First-principles data

According to r2SCAN-D4//ωB97X-D3(BJ), the separation of gas-phase Si(NC4H8) into neutral Si and NC4H8 fragments (ligand: pyrrolidino) (remark: not checked against measurements) has a bond strength (BDE, 0 K) of 3.73 eV. At the CCSD(T)//ωB97X-D3(BJ) level, the CaF + F channel of gas-phase CaF2 dissociation (remark: not checked against measurements) shows a bond strength (BDE, 0 K) of 6.07 eV. According to ωB97M-V//ωB97X-D3(BJ), the SiClI + Cl channel of gas-phase SiCl2I dissociation (remark: not checked against measurements) has a bond strength (BDE, 0 K) of 2.80 eV. According to B2GP-PLYP-D3(BJ)//ωB97X-D3(BJ), the gas-phase dissociation CoI(CO) → CoI + CO (remark: not checked against measurements) has a bond strength (BDE, 0 K) of 1.90 eV. At the ωB97M-V//ωB97X-D3(BJ) level, the BCl2 + F channel of gas-phase BFCl2 dissociation (remark: not checked against measurements) shows a bond strength (BDE, 0 K) of 7.17 eV. According to B2GP-PLYP-D3(BJ)//ωB97X-D3(BJ), the SiH2CH2 + H channel of gas-phase CH2SiH3 dissociation (parent molecule: silylmethyl radical) (remark: not checked against measurements) has a bond strength (BDE, 0 K) of 2.36 eV. At the B2GP-PLYP-D3(BJ)//ωB97X-D3(BJ) level, the gas-phase dissociation SeCl4 → SeCl3 + Cl (remark: not checked against measurements) shows a bond strength (BDE, 0 K) of 1.82 eV. At the B2GP-PLYP-D3(BJ)//ωB97X-D3(BJ) level, the gas-phase dissociation ZrCl3(OtBu) → ZrCl2(OtBu) + Cl (remark: not checked against measurements) shows a bond strength (BDE, 0 K) of 5.07 eV. At the r2SCAN-D4//ωB97X-D3(BJ) level, the gas-phase dissociation SnCl(NMe2)2 → SnCl(NMe2) + NMe2 (remark: not checked against measurements) shows a bond strength (BDE, 0 K) of 0.74 eV. According to PBE0-D3(BJ)//ωB97X-D3(BJ), AuCl(PH3)(g) dissociating to AuCl(g) and PH3(g) (remark: not checked against measurements) has a bond strength (BDE, 0 K) of 2.44 eV. At the PBE0-D3(BJ)//ωB97X-D3(BJ) level, the gas-phase dissociation C2H5Br → CH3CHBr + H (parent molecule: bromoethane) (remark: not checked against measurements) shows a bond strength (BDE, 0 K) of 3.99 eV. At the CCSD(T)//ωB97X-D3(BJ) level, the gas-phase dissociation AlBr3(SMe2) → AlBr3 + Me2S (remark: not checked against measurements) shows a bond strength (BDE, 0 K) of 1.24 eV. At the CCSD(T)//ωB97X-D3(BJ) level, the gas-phase dissociation SbH2(SH) → SbH(SH) + H (remark: not checked against measurements) shows a bond strength (BDE, 0 K) of 2.66 eV. At the ωB97M-V//ωB97X-D3(BJ) level, the gas-phase dissociation WPhCl5 → WPhCl4 + Cl (remark: not checked against measurements) shows a bond strength (BDE, 0 K) of 1.61 eV. According to B2GP-PLYP-D3(BJ)//ωB97X-D3(BJ), the Al(PH3) + Cl channel of gas-phase AlCl(PH3) dissociation (remark: not checked against measurements) has a bond strength (BDE, 0 K) of 4.97 eV. At the r2SCAN-D4//ωB97X-D3(BJ) level, the gas-phase dissociation SH(OiPr) → SH + OiPr (remark: not checked against measurements) shows a bond strength (BDE, 0 K) of 2.39 eV. At the r2SCAN-D4//ωB97X-D3(BJ) level, Si(NCO)2(g) dissociating to Si(NCO)(g) and NCO(g) (remark: not checked against measurements) shows a bond strength (BDE, 0 K) of 4.61 eV. According to PBE0-D3(BJ)//ωB97X-D3(BJ), CF3OCH3(g) dissociating to CF3O(g) and CH3(g) (parent molecule: methyl trifluoromethyl ether) (remark: not checked against measurements) has a bond strength (BDE, 0 K) of 3.96 eV. According to B2GP-PLYP-D3(BJ)//ωB97X-D3(BJ), the gas-phase dissociation MoO2Cl2(OMe2) → MoOCl2(OMe2) + O (remark: not checked against measurements) has a bond strength (BDE, 0 K) of 6.05 eV. According to B2GP-PLYP-D3(BJ)//ωB97X-D3(BJ), the Hf(OH)2 + Cl channel of gas-phase HfCl(OH)2 dissociation (remark: not checked against measurements) has a bond strength (BDE, 0 K) of 5.12 eV. According to ωB97M-V//ωB97X-D3(BJ), the Mo(CO)3 + Br channel of gas-phase MoBr(CO)3 dissociation (remark: not checked against measurements) has a bond strength (BDE, 0 K) of 3.12 eV. At the B2GP-PLYP-D3(BJ)//ωB97X-D3(BJ) level, the reaction CaBr(g) → Ca(g) + Br(g) (remark: not checked against measurements) shows a bond strength (BDE, 0 K) of 3.55 eV. According to r2SCAN-D4//ωB97X-D3(BJ), the gas-phase dissociation Mo(iPr)Cl5 → Mo(iPr)Cl4 + Cl (remark: not checked against measurements) has a bond strength (BDE, 0 K) of 1.73 eV. According to B2GP-PLYP-D3(BJ)//ωB97X-D3(BJ), the gas-phase dissociation Ni(CO)2(thf) → Ni(CO)(thf) + CO (thf: tetrahydrofuran) (remark: not checked against measurements) has a bond strength (BDE, 0 K) of 1.55 eV.